The (110) face of tau-Ni₂₀Al₃B₆ (spin-restricted) was studied in r²SCAN, where its surface energy equals 2.59 J/m2.